DFT results

Calculations on a mercury-for-indium substitution in damiaoite (PtIn2) (1-in-16 replacement) with PBEsol yield a substitution energy of 0.63 eV.

Calculations on a neutral vacant platinum site in BaPtIn5 (space group No. 123) (28-atom supercell) with r2SCAN yield a density of states within about 0.4 eV of the Fermi level of 0.388 states/eV per atom.

Calculations on the titanium orthosilicate (010) surface (space group No. 14) (8.8 Å slab) with LDA yield an ionization potential of 8.01 eV.

Calculations on the Ti3Ru2Pt (110) surface (space group No. 123) (4.4 Å slab) with r2SCAN yield a mean distance to the nearest neighbour of 2.493 Å, a distance between the film's outermost nuclei of 2.185 Å and a shortest distance between two atoms of 2.458 Å.